Simulation summary

DFT (r2SCAN) gives cubic SrZn<sub>5</sub> (F-43m, cubic) (remark: doubtful) a density of states within about 0.2 eV of the Fermi energy of 0.411 states/eV per atom. r²SCAN+D3(BJ)-ATM predicts that triclinic Cs<sub>2</sub>RbBi<sub>3</sub>Te<sub>2</sub>SSe<sub>3</sub> (P1, triclinic) (remark: doubtful: it includes the strain energy of another functional's geometry) has a mixing energy relative to Cs<sub>3</sub>Bi<sub>3</sub>Te<sub>2</sub>SSe<sub>3</sub> and Rb<sub>3</sub>Bi<sub>3</sub>Te<sub>2</sub>SSe<sub>3</sub> in the Cm structure of 2.817 meV/atom. vdW-DF2 predicts that monoclinic BiBr<sub>3</sub> (C2/m, monoclinic) has a min. optical phonon freq. at Γ (imag. as negative) of 30.98 cm^-1. vdW-DF-cx predicts that hexagonal NbIrGe (P-6m2, hexagonal) has a min. optical phonon freq. at Γ (imag. as negative) of 103.6 cm^-1. DFT (r2SCAN) gives tetragonal Zr<sub>8</sub>Si<sub>3</sub>Ge (P422, tetragonal) a calculated density of 6.272 g/cm^3, an average nearest-neighbor distance of 2.768 Å, a cell length a of 6.645 Å, a c of 5.317 Å, a Si–neighbour distance averaged over the 10 closest atoms of 2.798 Å and a Ge–neighbour distance averaged over the 10 closest atoms of 2.813 Å. DFT (r2SCAN) gives Pt2Pd3 (I4/mmm) a cell volume per atom of 15 Å³/atom. PET-OMat-S (machine-learned potential) predicts that tetragonal Ti<sub>3</sub>NbNi<sub>2</sub> (P4/mmm, tetragonal) has a cell volume per atom of 15 Å³/atom. DFT (PBEsol) predicts that orthorhombic Ga<sub>5</sub>N<sub>4</sub>Sb (Imm2, orthorhombic) has a min. optical phonon freq. at Γ (imag. as negative) of 66.21 cm^-1. hybrid DFT (HSE06) gives monoclinic SnSi<sub>3</sub> (Cm, monoclinic) (+1.5% biaxial strain in the (001) plane) (remark: without LO-TO splitting) a highest optical phonon frequency at Γ of 484 cm^-1. DFT (r2SCAN) predicts that In5AlAs6 (P3m1) (-1.5% uniaxial strain along [1-100]) (remark: without LO-TO splitting) has a highest optical phonon frequency at Γ of 357 cm^-1. TPSS predicts that monoclinic Li<sub>5</sub>InO<sub>4</sub> (P2/m, monoclinic) has a cell volume per atom of 9 Å³/atom. M06-SX predicts that orthorhombic LaRu<sub>2</sub>RhB<sub>2</sub> (Cmmm, orthorhombic) has a density of states within about 0.2 eV of the Fermi energy of 0.229 states/eV per atom. r²SCAN+D3(BJ) gives tetragonal BeGaAlSe<sub>4</sub> (I-4, tetragonal) (+1.6% biaxial strain in the (001) plane) a strain energy per atom of 2.853 meV/atom and an avg. in-plane stress (+ = tension) of 1.263 GPa. r²SCAN+rVV10 gives trigonal SnTaS<sub>3</sub>Se (P3m1, trigonal) a min. optical phonon freq. at Γ (imag. as negative) of 24.12 cm^-1. PET-MAD-S 1.6 (machine-learned potential) predicts that tetragonal HfPtPdCu (I-4m2, tetragonal) has a C44 of 76.95 GPa, a VRH Poisson's ratio of 0.332, a longitudinal wave velocity of the polycrystalline aggregate of 4.233 km s⁻¹, an aggregate shear-wave velocity V<sub>S</sub> of 2.125 km s⁻¹ and a θ<sub>D</sub> from elastic constants of 286.1 K. PET-MAD-S 1.6 (machine-learned potential) predicts that tetragonal KNbO<sub>3</sub> has a min. optical phonon freq. at Γ (imag. as negative) of -115.7 cm^-1. hybrid DFT (HSE06) predicts that monoclinic Sr<sub>2</sub>TlInCl<sub>2</sub>Br<sub>4</sub> (Pm, monoclinic) (remark: doubtful: it includes the strain energy of another functional's geometry) has a mixing energy relative to SrInClBr<sub>2</sub> and SrTlClBr<sub>2</sub> in the P21/m structure of 0.526 meV/atom. DFT (r2SCAN) predicts that monoclinic Tl<sub>2</sub>PbI<sub>4</sub> (C2/m, monoclinic) has a calculated VBM–CBM gap of 2.3 eV. DFT-LDA gives cubic MgZnIn (F-43m, cubic) an enthalpy of formation of -0.1 eV/atom. DFT (PBEsol) gives monoclinic Na<sub>3</sub>CrMo<sub>2</sub>O<sub>6</sub> (C2/m, monoclinic) (remark: not the ground state) a Hill-averaged shear modulus G<sub>H</sub> of 79.77 GPa, a Hill Young's modulus E<sub>H</sub> of 202.3 GPa, a highest spin magnetic moment among all atomic sites of 2.257 μB, a VRH Poisson's ratio of 0.268, a longitudinal wave velocity of the polycrystalline aggregate of 6.729 km s⁻¹ and an aggregate shear-wave velocity V<sub>S</sub> of 3.788 km s⁻¹. rigid-ion Morse (force field) predicts that Mg2GeO4 (Fddd) has a min. optical phonon freq. at Γ (imag. as negative) of -169.2 cm^-1. DFT (PBEsol) predicts that tetragonal CaMg<sub>2</sub>NSb (P4/mmm, tetragonal) has a C44 of 56.11 GPa, a 50th-percentile optical transition energy of 2.640 eV, a VRH Poisson's ratio of 0.187, a longitudinal wave velocity of the polycrystalline aggregate of 6.089 km s⁻¹, an aggregate shear-wave velocity V<sub>S</sub> of 3.778 km s⁻¹ and a θ<sub>D</sub> from elastic constants of 470.3 K. SevenNet-l3i5 (machine-learned potential) gives tetragonal Cd<sub>5</sub>S<sub>3</sub>Se<sub>2</sub> (I-4m2, tetragonal) (+1% uniaxial strain along [001]) (remark: without LO-TO splitting) a highest optical phonon frequency at Γ of 259 cm^-1. r²SCAN+rVV10 predicts that monoclinic InAlS<sub>2</sub> (Cm, monoclinic) has a bulk modulus K of 28 GPa.